{"formula": "IrSn3S", "sg": "P4/nmm", "xc": "r2SCAN+rVV10", "volume [Å3/atom]": 22}